DFT results

With ωB97M-V without VV10//ωB97X-D3(BJ), we obtain for gaseous GaMe3(NCMe) (name: (acetonitrile)trimethylgallium) (remark: not checked against measurements) an electronic contribution to the mean static polarizability of 15.1 Å^3.
With ωB97M-V without VV10//ωB97X-D3(BJ), we obtain for gaseous RuO3F2 (name: difluorotrioxoruthenium) (remark: not checked against measurements; spin-contaminated) an electronic contribution to the mean static polarizability of 7.91 Å^3.
Calculations on gaseous W(OH)2 (name: dihydroxotungsten) with ωB97M-V without VV10//ωB97X-D3(BJ) (remark: not checked against measurements; a ground state's spin is unsure) yield an electronic contribution to the mean static polarizability of 9.40 Å^3.
Calculations on gaseous SiHF2 (name: difluorosilyl radical) with ωB97M-V without VV10//ωB97X-D3(BJ) (remark: not checked against measurements) yield an electronic contribution to the mean static polarizability of 4.31 Å^3.
Calculations on gaseous B(vinyl)Cl2 (name: dichloro(vinyl)borane) with ωB97M-V without VV10//ωB97X-D3(BJ) (remark: not checked against measurements) yield an electronic contribution to the mean static polarizability of 10.1 Å^3.
With ωB97M-V without VV10//ωB97X-D3(BJ), we obtain for gaseous GaH(OMe)2 (name: hydridodimethoxogallium) (remark: not checked against measurements) an electronic contribution to the mean static polarizability of 9.23 Å^3.
With ωB97M-V without VV10//ωB97X-D3(BJ), we obtain for gaseous BCl2(NMe2) (name: dichloro(dimethylamino)borane) (remark: not checked against measurements) an electronic contribution to the mean static polarizability of 11.4 Å^3.
With ωB97M-V without VV10//ωB97X-D3(BJ), we obtain for gaseous Ir(allyl)2 (name: bis(allyl)iridium) (remark: not checked against measurements) an electronic contribution to the mean static polarizability of 16.2 Å^3.
With ωB97M-V without VV10//ωB97X-D3(BJ), we obtain for gaseous ZrF2(OH) (name: difluoro(hydroxo)zirconium) (remark: not checked against measurements) an electronic contribution to the mean static polarizability of 7.57 Å^3.
With ωB97M-V without VV10//ωB97X-D3(BJ), we obtain for gaseous ZnEt(nBu) (name: butyl(ethyl)zinc) (remark: not checked against measurements) an electronic contribution to the mean static polarizability of 15.2 Å^3.
Calculations on gaseous ZnH2 (name: zinc dihydride) with ωB97M-V without VV10//ωB97X-D3(BJ) (remark: not checked against measurements) yield an electronic contribution to the mean static polarizability of 4.28 Å^3.
Calculations on gaseous OsI4 (name: osmium tetraiodide) with ωB97M-V without VV10//ωB97X-D3(BJ) (remark: not checked against measurements) yield an electronic contribution to the mean static polarizability of 29.8 Å^3.
Calculations on gaseous InF3(CO) (name: carbonyltrifluoroindium) with ωB97M-V without VV10//ωB97X-D3(BJ) (remark: not checked against measurements) yield an electronic contribution to the mean static polarizability of 6.40 Å^3.
With ωB97M-V without VV10//ωB97X-D3(BJ), we obtain for gaseous SiMe3 (name: trimethylsilyl radical) (remark: not checked against measurements) an electronic contribution to the mean static polarizability of 10.8 Å^3.
Calculations on gaseous SiCl2(py) (name: dichloro(pyridine)silicon) with ωB97M-V without VV10//ωB97X-D3(BJ) (remark: not checked against measurements) yield an electronic contribution to the mean static polarizability of 18.6 Å^3.
With ωB97M-V without VV10//ωB97X-D3(BJ), we obtain for gaseous AlH2(OtBu) (name: (tert-butoxo)dihydridoaluminium) (remark: not checked against measurements) an electronic contribution to the mean static polarizability of 12.2 Å^3.
Calculations on gaseous InMe2(SMe) (name: (methanethiolato)dimethylindium) with ωB97M-V without VV10//ωB97X-D3(BJ) (remark: not checked against measurements) yield an electronic contribution to the mean static polarizability of 14.9 Å^3.
With ωB97M-V without VV10//ωB97X-D3(BJ), we obtain for gaseous SbCl2(OMe) (name: dichloro(methoxo)antimony) (remark: not checked against measurements) an electronic contribution to the mean static polarizability of 12.5 Å^3.
Calculations on gaseous Pd(acac) (name: (acetylacetonato)palladium) with ωB97M-V without VV10//ωB97X-D3(BJ) (remark: not checked against measurements) yield an electronic contribution to the mean static polarizability of 14.8 Å^3.
With ωB97M-V without VV10//ωB97X-D3(BJ), we obtain for gaseous GeH2(SiH3) (name: dihydrido(silyl)germanium) (remark: not checked against measurements) an electronic contribution to the mean static polarizability of 10.2 Å^3.
Calculations on gaseous CCl3O (name: trichloromethoxy radical) with ωB97M-V without VV10//ωB97X-D3(BJ) (remark: not checked against measurements) yield an electronic contribution to the mean static polarizability of 9.38 Å^3.
Calculations on gaseous Ir(O2CH)3 (name: tris(formato)iridium) with ωB97M-V without VV10//ωB97X-D3(BJ) (remark: not checked against measurements) yield an electronic contribution to the mean static polarizability of 12.8 Å^3.
With ωB97M-V without VV10//ωB97X-D3(BJ), we obtain for gaseous SiMe(OH)2 (name: dihydroxo(methyl)silicon) (remark: not checked against measurements) an electronic contribution to the mean static polarizability of 8.01 Å^3.
With ωB97M-V without VV10//ωB97X-D3(BJ), we obtain for gaseous GaH2(AsH3) (name: (arsine)dihydridogallium) (remark: not checked against measurements) an electronic contribution to the mean static polarizability of 12.1 Å^3.
With ωB97M-V without VV10//ωB97X-D3(BJ), we obtain for gaseous MoHCl (name: chlorohydridomolybdenum) (remark: not checked against measurements) an electronic contribution to the mean static polarizability of 9.40 Å^3.
Calculations on gaseous ScCl2(OEt) (name: dichloro(ethoxo)scandium) with ωB97M-V without VV10//ωB97X-D3(BJ) (remark: not checked against measurements) yield an electronic contribution to the mean static polarizability of 13.7 Å^3.
With ωB97M-V without VV10//ωB97X-D3(BJ), we obtain for gaseous RuBr4 (name: ruthenium tetrabromide) (remark: not checked against measurements) an electronic contribution to the mean static polarizability of 20.6 Å^3.
With ωB97M-V without VV10//ωB97X-D3(BJ), we obtain for gaseous ZrCl2(NEt2) (name: dichloro(diethylamido)zirconium) (remark: not checked against measurements) an electronic contribution to the mean static polarizability of 19.9 Å^3.
With ωB97M-V without VV10//ωB97X-D3(BJ), we obtain for gaseous In(NCO)2 (name: bis(isocyanato)indium) (remark: not checked against measurements) an electronic contribution to the mean static polarizability of 13.0 Å^3.
Calculations on gaseous SO(OH)2 (name: sulfurous acid) with ωB97M-V without VV10//ωB97X-D3(BJ) (remark: not checked against measurements) yield an electronic contribution to the mean static polarizability of 5.17 Å^3.
With ωB97M-V without VV10//ωB97X-D3(BJ), we obtain for gaseous Zr(iPr)Cl3 (name: trichloro(isopropyl)zirconium) (remark: not checked against measurements) an electronic contribution to the mean static polarizability of 18.1 Å^3.
With ωB97M-V without VV10//ωB97X-D3(BJ), we obtain for gaseous GaH2(OtBu) (name: (tert-butoxo)dihydridogallium) (remark: not checked against measurements) an electronic contribution to the mean static polarizability of 12.5 Å^3.